Computed values

PBEsol on r2SCAN geometries predicts that a W dopant on an Al site (W_Al) in OsAl (Pm-3m) (remark: not checked against measurements) has a W impurity formation energy, referenced to bulk W and bulk Al of 0.17 eV.

optB86b-vdW on r2SCAN geometries gives an Y dopant on an Al site (Y_Al) in Al3Sc (Pm-3m) (remark: not checked against measurements) an Y impurity formation energy, referenced to bulk Y and bulk Al of 1.67 eV.

PBEsol on r2SCAN geometries gives an added Ni atom in a-LaAlO3 (+1 charge state, Fermi level at the middle of the gap, averaged over supercells using the most stable site in each) (remark: not checked against measurements; a learned potential made the glass) a solution energy referenced to bulk Ni of 1.54 eV and a solution energy relative to a free Ni atom of -3.92 eV.

RPBE on r2SCAN geometries predicts that a Ru dopant on an Ir site (Ru_Ir) in IrSi (Pnma) (chemical-potential range limited by precipitation of the pure elements or by vacancies forming spontaneously, without other compounds as competing phases) (remark: not checked against measurements) has a heat of solution of bulk ruthenium at the Ir-rich limit of 0.35 eV and a heat of solution of bulk ruthenium at the Si-rich limit of -0.97 eV.

PBEsol on r2SCAN geometries predicts that a Cr dopant on an Al site (Cr_Al) in Ti2AlN (P6_3/mmc) (remark: not checked against measurements) has a Cr impurity formation energy, referenced to bulk Cr and bulk Al of 1.89 eV.

PBEsol on r2SCAN geometries predicts that a Cd dopant on a Cu site (Cd_Cu) in CuAl2 (I4/mcm) (chemical-potential range limited by precipitation of the pure elements or by vacancies forming spontaneously, without other compounds as competing phases) (remark: not checked against measurements) has a heat of solution of bulk cadmium at the Cu-rich limit of 1.60 eV and a heat of solution of bulk cadmium at the Al-rich limit of 1.08 eV.

r2SCAN meta-GGA gives an Os dopant on a Hf site (Os_Hf) in HfC (Fm-3m) (chemical-potential range limited by precipitation of the pure elements or by vacancies forming spontaneously, without other compounds as competing phases) (remark: not checked against measurements) a heat of solution of bulk osmium at the Hf-rich limit of 3.70 eV and a heat of solution of bulk osmium at the C-rich limit of 2.25 eV.

RPBE on r2SCAN geometries predicts that a K dopant on a Zr site (K_Zr) in ZrB2 (P6/mmm) (remark: not checked against measurements; may not be converged with the cell's size) has a K impurity formation energy, referenced to bulk K and bulk Zr of 7.44 eV.

optB86b-vdW on r2SCAN geometries gives a Rh dopant on a Ti site (Rh_Ti) in Ti2N (P4_2/mnm) (chemical-potential range limited by precipitation of the pure elements or by vacancies forming spontaneously, without other compounds as competing phases) (remark: not checked against measurements) a heat of solution of bulk rhodium at the Ti-rich limit of 2.04 eV and a heat of solution of bulk rhodium at the N-rich limit of -0.13 eV.

RPBE on rescaled r2SCAN geometries predicts that O bound to the W vacancy in W2C (P-31m) (O coordinated by 3 W and 1 C, vacancy formation energy included, O from H2O releasing H2, removed W referenced to elemental W) (remark: not checked against measurements) has a solution energy E_sol excluding zero-point energy of 2.50 eV and a zero-point-corrected dissolution energy (zero-point term from r²SCAN) of 2.30 eV.

r2SCAN meta-GGA predicts that an Ag dopant on a B site (Ag_B) in TaB2 (P6/mmm) (remark: not checked against measurements; the ideal crystal is unstable in this method) has an Ag impurity formation energy, referenced to bulk Ag and bulk B of 4.79 eV.

PBEsol on r2SCAN geometries gives a Ni dopant on an Al site (Ni_Al) in AuAl2 (Fm-3m) (remark: not checked against measurements) a Ni impurity formation energy, referenced to bulk Ni and bulk Al of 1.20 eV.

r2SCAN meta-GGA predicts that B bound to the Ru vacancy in Ru2Al3 (I4/mmm) (B coordinated by 4 Ru and 1 Al, one Al displaced from its site onto the Ru sublattice, vacancy formation energy included, B from B2H6 with H2 as by-product, removed Ru referenced to elemental Ru) (remark: not checked against measurements) has a solution energy E_sol excluding zero-point energy of 2.49 eV and a solution energy E_sol including zero-point energy of 2.14 eV.

RPBE on r2SCAN geometries predicts that a Re dopant on a Pd site (Re_Pd) in Pd2Si (P-62m) (most stable of the symmetry-inequivalent sites) (remark: not checked against measurements) has a Re impurity formation energy, referenced to bulk Re and bulk Pd of 2.15 eV.

optB86b-vdW on r2SCAN geometries predicts that Cd on Al's site in V2AlC (P63/mmc) (remark: not checked against measurements) has a Cd impurity formation energy, referenced to bulk Cd and bulk Al of 1.17 eV.

PBEsol on r2SCAN geometries predicts that an extra Pb atom in organosilicate glass (SiCOH) with CH2 as a quarter of its bridges (defect charge 0, energetically preferred site of each cell, arithmetic mean over cells) (remark: not checked against measurements; the glass is a bond-switching model) has a solution energy referenced to bulk Pb of 2.22 eV and a solution energy relative to a free Pb atom of -1.13 eV.

r2SCAN meta-GGA predicts that a Pd dopant on a Mo site (Pd_Mo) in MoSi2 (I4/mmm) (chemical-potential range limited by precipitation of the pure elements or by vacancies forming spontaneously, without other compounds as competing phases) (remark: not checked against measurements; may not be converged with the cell's size) has a heat of solution of bulk palladium at the Mo-rich limit of 2.37 eV and a heat of solution of bulk palladium at the Si-rich limit of 0.96 eV.

optB86b-vdW on r2SCAN geometries predicts that an Ir dopant on a Ti site (Ir_Ti) in TiN (Fm-3m) (chemical-potential range limited by precipitation of the pure elements or by vacancies forming spontaneously, without other compounds as competing phases) (remark: not checked against measurements) has a heat of solution of bulk iridium at the Ti-rich limit of 5.65 eV and a heat of solution of bulk iridium at the N-rich limit of 3.13 eV.

optB86b-vdW on r2SCAN geometries gives a Nb dopant on an Al site (Nb_Al) in RuAl (Pm-3m) (remark: not checked against measurements) a Nb impurity formation energy, referenced to bulk Nb and bulk Al of -0.14 eV.

r2SCAN meta-GGA predicts that a Cr dopant on a Si site (Cr_Si) in RhSi (Pnma) (chemical-potential range limited by precipitation of the pure elements or by vacancies forming spontaneously, without other compounds as competing phases) (remark: not checked against measurements) has a heat of solution of bulk chromium at the Rh-rich limit of 1.08 eV and a heat of solution of bulk chromium at the Si-rich limit of 2.77 eV.

PBEsol on r2SCAN geometries gives an Y dopant on a Ti site (Y_Ti) in TiSi2 (Fddd) (chemical-potential range limited by precipitation of the pure elements or by vacancies forming spontaneously, without other compounds as competing phases) (remark: not checked against measurements) a heat of solution of bulk yttrium at the Ti-rich limit of 2.17 eV and a heat of solution of bulk yttrium at the Si-rich limit of 0.16 eV.

RPBE on r2SCAN geometries predicts that interstitial Au in Ni3Si (Pm-3m) (remark: not checked against measurements; it pushes an atom of Ni off its site) has a solution energy of Au relative to bulk Au of 4.18 eV.

RPBE on rescaled r2SCAN geometries gives Cl bound to the Mo vacancy in Mo2C (Pbcn) (Cl in a Mo vacancy surrounded by 3 Mo and 4 C, C host atoms displaced from ideal sites, vacancy creation included, Cl supplied by HCl decomposition to H2, removed Mo to pure Mo) (remark: not checked against measurements) a solution energy E_sol excluding zero-point energy of 4.77 eV and a zero-point-corrected dissolution energy (zero-point term from r²SCAN) of 4.78 eV.

PBEsol on r2SCAN geometries gives an extra Mo atom in amorphous Hf2Si2O5N2 (charge +1, Fermi level at mid-gap, mean over cells' lowest sites) (remark: not checked against measurements; a learned potential made the glass; this method may prefer other sites) a solution energy referenced to bulk Mo of 2.95 eV and a solution energy relative to a free Mo atom of -4.17 eV.